Computed values

At the DFT (PBEsol) level, plumbous fluoride (PbF2) [Fm-3m, #225] (at 2.5 GPa) shows a total (electronic + ionic) dielectric constant of 21.4. Experiment gives PbF2 (fluorite, Fm-3m) at ambient pressure a static permittivity of 29 (single crystal, 298 K).